Calculated properties

Mg$_{2}$Al$_{2}$Te$_{4}$Se [P$\bar{3}$m1], -1% uniaxial strain along [1-100]
functional: r²SCAN+D3(BJ)
strain-induced change in total energy: 0.581 meV atom⁻¹
uniaxial stress (+ tensile, − compressive): -0.659 GPa

titanium orthosilicate (TiSiO$_{4}$) [Cmmm]
functional: r²SCAN
calculated minimum vertical band gap: 1.493 eV

SiSbH [R3m]
functional: r²SCAN+D3(BJ)
electron effective mass m*: 0.30 mₑ

MgAcGeBr [R$\bar{3}$m], at 1 GPa
functional: DD-PBE0
calculated minimum vertical band gap: 1.571 eV